First-principles data

DFT (r2SCAN) gives Ru diffusion along the Rh(111)/Si-terminated 3C-SiC(111) coincidence interface (coincidence-site match of 4:3 surface cells, θ = 30°, SiC strain 0.7%, 0.7%) (remark: this method missed its lab check; an idealized interface; not relaxed in its magnetic state) an activation energy in the easiest direction minus the bulk value of -0.43 eV and a lowest grain-boundary diffusion activation energy relative to bulk, including the segregation energy of -0.43 eV.

harmonic transition-state theory on RPBE//rev-vdW-DF2 gives NbBr5* → NbBr4* + Br* on Nb-precovered, Si-terminated NbSi2(10-12) (16.9 Nb/nm²) (slab cell with a surface area of 1.53 nm²) (remark: the surface itself rearranges; a bond is so stretched that an adsorbate may be little more than its pieces; the layer rearranges into a lower form than its reference; an adsorbed state may be short-lived; it may split as it lands; counts from the reactant's rearranged layer; the layer is metastable; only an estimate, as no saddle converged; may be too fast, as any rise to the separated fragments isn't counted) a lg(k_fwd/s⁻¹) at 200 °C of 10.6, a lg(k_fwd/s⁻¹) at 300 °C of 10.9 and a lg(k_fwd/s⁻¹) at 400 °C of 11.1.